First-principles data

## Cu3AlIn2O6 [C2/m]
PBE+D3 results
remark: doubtful: it includes the strain energy of another functional's geometry
enthalpy of mixing ΔH_mix from the R-3m end members CuInO2 and CuAlO2: 31.74 meV/atom